GaSb, tellurium-on-antimony substitution (Te(Sb)) by DD-RSH-CAM + a hydrogenic model with r2SCAN's band mass (remark: an unsure finite-size correction; spin-orbit coupling matters here, and is left out; this method missed its lab check) -> (+1/0) charge transition level above the VBM 1.01 eV, (+1/0) charge transition level below the CBM 0.00 eV
abstraction reaction SnCl4 + CH3 → SnCl3 + CH3Cl in the gas phase by transition-state theory with Eckart tunneling on CCSD(T)//ωB97X-D3(BJ) (remark: this method's rates of abstraction were about tenfold off measurements; its basis overbinds saddles with such heavy atoms, so the barrier is probably too low) -> decadic logarithm of the reaction rate constant in cm³ per molecule per second at 100 °C in the high-pressure limit -20.3, decadic logarithm of the reaction rate constant in cm³ per molecule per second at 200 °C in the high-pressure limit -18.6, decadic logarithm of the reaction rate constant in cm³ per molecule per second at 300 °C in the high-pressure limit -17.5, decadic logarithm of the reaction rate constant in cm³ per molecule per second at 400 °C in the high-pressure limit -16.7
β-Si3N4(0001) surface with 6.0 NH2 and 6.0 NH groups per nm², W atom (in Cl4W; bonded to 4 Cl, and to N of the surface) of the adsorbed product of the step N-H* + WCl5 → N-WCl4* + HCl, coverage 0.67 per nm² by PBEsol ΔSCF on r2SCAN+rVV10 geometries (remark: its lab check passed, but had no case like this; its calibration, in a metal, may not carry over; the product may have lower forms; about the mean of a spin-split line; less sure for a transition metal in a compound) -> binding energy E_b of the tungsten 4f7/2 level with respect to the vacuum level of the surface without adsorbates (calibrated to one measured line) 37.02 eV
CH2 on CH3/Ir(111) at a precoverage of 7.8 CH3/nm², 1.03 nm² cell by rev-vdW-DF2 (remark: this method missed its lab check on clean surfaces; the layer rearranges into a higher form than its reference, and a lower one may exist; an adsorbed state may be short-lived) -> formation energy relative to CH4(g) and H2(g) 1.57 eV, shift in adsorption energy vs. the clean surface (positive if weaker) 0.91 eV
amorphous SiO2 surface with an OH density of 4.1 nm⁻², reaction WF6 → WF5* + F* at a full inhibitor layer of (dimethylamino)trimethylsilane (bound by SiMe3(NMe2) + H* → SiC3H9* + C2H7N; 2.8 per nm²), less one molecule per cell,, 1.45 nm² cell by rev-vdW-DF2//r2SCAN+rVV10 (remark: not checked against measurements; one patch of a glass that a learned potential made; the slab has a lower form) -> E(adsorbed products) − E(separated reactants) -0.41 eV
hydroxylated monoclinic HfO2(-111) surface (2.3 terminal OH/nm², 2.3 bridging OH/nm²), O atom (in C9H17HfN2O3; bonded to O and C) of the adsorbed product of the step O-Hf(C5H5)(NMe2)2* + O3 → O-Hf(C5H5)(NMe2)(NMeCH2-OOOH)* (earlier: HfCp(NMe2)3 binds at O-H and loses NMe2 as HNMe2), coverage 0.76 per nm² by r2SCAN+rVV10 (remark: the product may have lower forms) -> d_O-O 1.40 angstrom, O–C bond length 1.46 angstrom, Δz above the uppermost heavy atom of the adsorbate-free surface 1.6 angstrom
substitutional fluorine impurity (F_O) in amorphous In-Ga-Zn-O of composition In:Ga:Zn = 3:1:2, charge +1, as a fluoride ion, with F bonded to In at 2.14 Å, In at 2.16 Å, In at 2.26 Å by r²SCAN (remark: a learned potential made the glass) -> highest harmonic vibrational frequency of the defect atoms (host fixed) 426 cm⁻¹, net charge on that F (Bader partitioning) -0.78 e
amorphous gallium-zinc oxide (5:1 Ga:Zn), Ga atom (neighbours O at 1.89, 1.93, 1.94, 1.99 and 2.06 Å; nearest metal Zn at 2.69 Å; 3.8 Å from the defect) at an O vacancy (charge +1; the missing O was bonded to 3 Ga; nearest metals Ga at 1.6 Å, Ga at 1.7 Å, Ga at 2.6 Å, Ga at 3.3 Å and Ga at 3.4 Å) by LAK on r2SCAN geometries (remark: a learned potential made the glass; the structure isn't a minimum in HSE06; this form is never the stable one in HSE06) -> spin-up minus spin-down s-electron count in the atomic PAW sphere -0.001 electrons, atomic p spin population (PAW sphere) -0.001 electrons, d-projected spin population within the atomic PAW sphere 0.000 electrons
reaction Ti(CH3CH(CH3)O)2(NH)* → Ti(CH3CH(CH3)O)2* + NH* on N/Ti-terminated TiN(100) by r2SCAN+rVV10//rev-vdW-DF2 (remark: this method puts whole depositions too far uphill) -> energy change of the surface reaction, each species adsorbed on its own 1.76 eV
gaseous CH2FCN⁺, doublet, cation of: fluoroacetonitrile by ωB97X-D3(BJ) -> Hirshfeld spin on the C not bound to H 0.16, unpaired spin population on nitrogen from Hirshfeld analysis 0.55
a shorted capacitor of polar (Pca21) ZrO2 (001) between Ru(0001) electrodes, 8 cation planes thick, hcp Ru strained to fit the film, abrupt single-domain model, polarization counted from cubic fluorite, at the interface that the polarization points away from by r2SCAN+rVV10 (remark: not checked against measurements; the electrode is strained by up to 5.5%) -> d_int (last cation plane of the film to first plane of the electrode) 3.04 angstrom, Δz_buckling (first electrode layer) 0.14 angstrom, Bader charge summed over the near half of the electrode, per interface area 1.96 e/nm², mean Bader charge q_Bader of the film's outermost O -1.20 e, maximum height of the film's O atoms above its outermost cation plane 1.33 angstrom
the gas-phase reaction Bi(NMe2)2 → Bi(NMe2) + NMe2 by ωB97M(2)//PBE0-D3(BJ) (remark: not checked against measurements; a ground state's spin is unsure) -> reaction enthalpy for bond cleavage at 298 K 142.1 kJ/mol
zinc-blende SiGe (space group F-43m), Ag on Si's site, an ordered alloy, in its lowest form at each charge by HSE (remark: the spin is unsure; a charge isn't stable at this strain; not checked against measurements) -> formation energy relative to the unstrained crystal at -2% biaxial strain in the (001) plane, most stable orientation, defect charge +1, Fermi energy at the valence band edge 98 meV, formation energy relative to the unstrained crystal at +2% biaxial strain in the (001) plane, most stable orientation, defect charge +1, Fermi energy at the valence band edge -73 meV
Al3Sc (space group Pm-3m), interstitial fluorine (F(i)) diffusion by r2SCAN+rVV10 + harmonic transition-state theory on rescaled r2SCAN geometries and vibrations (remark: not checked against measurements) -> base-10 logarithm of the diffusivity D (m²/s) at 100 °C -14.5, base-10 logarithm of the diffusivity D (m²/s) at 400 °C -11.0, base-10 logarithm of the diffusivity D (m²/s) at 800 °C -9.4, Arrhenius activation energy E_a of diffusion at 400 °C 0.58 eV, common logarithm of the diffusion frequency factor D₀ in m²/s at 400 °C -6.7
monoclinic (P21/c) ZrO2 with K on 6.25% of the cation sites and compensating vacancies on 4.69% of the O sites, stress-free, one quasi-random Zr30K2O61 cell by r2SCAN+rVV10 -> effective coordination number around K 5.0, mean bond length of potassium atoms 2.543 angstrom, effective coordination number around Zr 6.4, mean bond length of zirconium atoms 2.132 angstrom, effective coordination number around O 3.3, mean bond length of oxygen atoms 2.135 angstrom
CsCl-type TiRe by r²SCAN (remark: not checked against measurements) -> S_F,open/S_F,total 36 %, S_h,closed/S_FS (area ratio, closed hole pockets to total Fermi surface) 65 %
gas-phase reaction Ru(CH2CHCH2)2(cod) → Ru(cyclo[CH2CH2CHCHCH2CHCHCH])(CH2CHCH2) + CH3CHCH2, cod: 1,5-cyclooctadiene by transition-state theory on CCSD(T)//PBE0-D3(BJ) with Lindemann falloff (remark: the same calculation in ωB97M-V missed its lab check on main-group rates) -> log10(k_uni/s⁻¹) at 300 °C, 100 Pa N2 buffer gas -10.5
Mo (110), bare, reaction Mo(C6H6)2 → C12H11Mo* + H* (by C-H scission) at a full inhibitor layer of acetylacetone (enol) (bound by Hacac → C5H7O2* + ½ H2; 3.3 per nm²), less one molecule per cell,, 1.54 nm² cell by r2SCAN+rVV10 (remark: not checked against measurements; a spectator ligand has slipped on or left its metal; a structure isn't fully relaxed) -> E(adsorbed products) − E(separated reactants) 0.02 eV
(2×1) Si(100) with H on every dimer atom, one each, etch step (*Si)2(*SiH)SiF + H2O2(g) → (*Si)2SiF(OH) + *SiH(OH) (H2O2 breaking the Si-Si dimer bond), 1.18 nm² cell by r2SCAN+rVV10 (remark: a structure isn't fully relaxed; other bonds change too) -> zero-point correction to the activation barrier (from an intermediate) 0.02 eV, ΔZPE of the transition state relative to the separated reactants -0.02 eV
InGaZnO4 (space group P2/m), selenium-on-oxygen substitution (Se(O)), with its cations ordered, on the O site with 1 Ga + 3 In neighbours at a mean 2.15 Å, net spin 1 μB at charge +3 and 0 μB at charge +2, in a metastable form at charge +2 by HSE (remark: it has rearranged away from the named sites; one charge is never the lowest (negative U); an unsure charge correction; one vibration describes it poorly; from an extrapolated curve; such barriers missed their lab check, and real ones can be far lower) -> classical thermal barrier for electron capture from the 1D configuration-coordinate model, starting charge state +3 0.11 eV
(Y, Sc)-codoped HfO2 in the antipolar Pbca structure (6.25% and 6.25% cation substitution, respectively, with compensating vacancies at 3.12% of O sites), stress-free, one quasi-random Hf28Y2Sc2O62 cell by r2SCAN+rVV10 (remark: not checked against measurements) -> energy referenced to the polar Pca21 structure -10.1 meV per formula unit
self-trapped holes (a peroxide at charge +2) in amorphous In-Ga-Zn oxide (In:Ga:Zn = 3:1:1), on atoms within a few Å of an O site at the top of the valence band, originally bonded to Zn at 1.93 Å, In at 2.15 Å, In at 2.22 Å, In at 2.26 Å, Fermi level at the conduction band minimum, against the perfect film by HSE06 (relaxed in HSE06) (remark: a learned potential made the glass; not checked against measurements, and a related check on crystals missed; one site in one model) -> charged-state formation energy (q = +2) 2.82 eV
Si2H6 adsorbed on bare cubic TaN(100), distorted, coverage 0.65 per nm², intact by r2SCAN+rVV10 (remark: this method missed its lab check; distant slab atoms move, so it may depend on the cell's size; the thin slab distorts; the surface is metastable, as it has a lower form; at best metastable, as a reacted form is lower in r2SCAN+rVV10) -> binding energy to the surface (negative if bound) -1.51 eV
Nb (space group Im-3m), vacancy-assisted molybdenum migration, on Nb's site, paired with a vacancy of Nb by RPBE on r2SCAN geometries (remark: not checked against measurements) -> migration barrier in all three dimensions 1.16 eV, energy of the highest solute–vacancy exchange transition state above the lowest-energy solute–vacancy pair 1.16 eV, solute–vacancy binding energy (positive = attractive) 0.09 eV
a free-standing (101) film of 5 cation layers cut from tetragonal (P42/nmc) ZrO2, indexed on a 3.6 × 3.6 × 5.2 Å cell, with 2 × (O replaced by NH) on each face per 45 Å² cell by r2SCAN+rVV10 (remark: not checked against measurements) -> average bond length in cation layer 1 from the surface (averaged over both surfaces) 2.189 angstrom, average bond length in cation layer 2 from the surface (averaged over both surfaces) 2.163 angstrom, average bond length in cation layer 3 from the surface (averaged over both surfaces) 2.164 angstrom
graphite (0001), one impact of a neutral 5 eV Ar atom, incident at 60° from the normal, on a line that passes 1.80 Å from C at the top and 0.95 Å from C at the top, slab at 0 K, depths below the host's highest atom, negative above it by r2SCAN molecular dynamics (remark: the total energy wasn't well conserved; one trajectory, not a mean) -> kinetic energy (KE) of the substrate atoms at a simulation time of 207.9 fs 0.90 eV
slab of Ge(110) whose top-layer atoms are each capped with one H, etch step (*Ge)(*GeH)2GeF + HF(g) + NH3(g) → (*Ge)(*GeH)GeF2 + *GeH2 + NH3(g) (HF breaking the Ge-Ge chain bond, with NH3 as the proton's relay), 1.36 nm² cell by HSE06-D3(BJ)//r2SCAN+rVV10 (remark: r2SCAN+rVV10 missed its lab check on barriers) -> activation energy from the adsorbed state 2.40 eV, E_TS (relative to separated reactants) 1.46 eV, backward barrier from the surface-bound products 1.12 eV
decomposition of adsorbed Al(C2H5)3Cl to adsorbed Al(C2H5)2Cl and adsorbed C2H5 on Al-terminated θ-CuAl2(001) by optB88-vdW//rev-vdW-DF2 (remark: this method puts whole depositions too far uphill) -> energy change of the surface reaction, each species adsorbed on its own -0.51 eV
surface dissociation AlH3(N(CH3)3)* → AlH3* + N(CH3)3* on IrAl(110) with Al/Ir termination by harmonic transition-state theory on optB88-vdW//rev-vdW-DF2 (remark: the same calculation in rev-vdW-DF2 missed its lab check on barriers; it probably has a faster way to split) -> log10 of the forward rate constant in s⁻¹ at 200 °C 4.8, log10 of the forward rate constant in s⁻¹ at 300 °C 6.3, log10 of the forward rate constant in s⁻¹ at 400 °C 7.4, reactive sticking coefficient at 300 °C (log10) 0.0
SiHCH3* dissociation to CH3* + SiH* on NiSi2(111)-Si by rev-vdW-DF2 -> r(C···Si) of the scissile bond in the transition structure 2.21 angstrom, modulus of the imaginary harmonic frequency of the transition structure on a rigid slab 330 cm⁻¹, net Bader charge of the adsorbate at the transition state -0.03 e, ΔZPE‡ (forward) -0.05 eV
thermal ALD of NiAl on Al/Ni-terminated NiAl(110) from NiCl2, then Al(CH3)2Cl, then H2, doses: 10 Pa for 2 s then 100 Pa for 10 s then 100 Pa for 10 s, with 5 s purges by a mean-field microkinetic model on rev-vdW-DF2 (worse than guessing on published processes) (remark: this model missed its lab check; growth from the precursor alone may be false; self-limited growth, off the film's composition, with solid C favoured; the amount may depend on the film's assumed reach) -> net areal density of Al atoms added per cycle at 400 °C 22 atoms/nm², net areal density of Ni atoms added per cycle at 400 °C 15 atoms/nm²
a-WO3 vs. a-SiO2 substrate pair (the former modeling W native oxide with 4.1 OH/nm², the latter with 4.1 OH/nm²), initial uptake of MoO2Br2 with no inhibitor, precursor at 10 Pa by transition-state theory on optB88-vdW//r2SCAN+rVV10 (no better than guessing on published processes) (remark: r2SCAN+rVV10 missed its lab check on sticking probabilities; first steps on ideal surfaces, not a film's selectivity; one patch of a glass that a learned potential made; the limits are for a further step that takes 1 s or no time; the slab has a lower form; this approach missed its lab check on selectivity) -> lower-bound estimate of the decadic logarithm of the uptake-rate ratio of oxidised W to SiO2 at 250 °C -1.6, lower-bound estimate of the decadic logarithm of the uptake-rate ratio of oxidised W to SiO2 at 400 °C -1.2, lower-bound estimate of the decadic logarithm of the uptake-rate ratio of oxidised W to SiO2 at 550 °C -1.0, upper limit of log10 of the uptake rate on oxidized W over that on SiO2 at 250 °C 4.1, upper limit of log10 of the uptake rate on oxidized W over that on SiO2 at 400 °C 3.3, upper limit of log10 of the uptake rate on oxidized W over that on SiO2 at 550 °C 2.7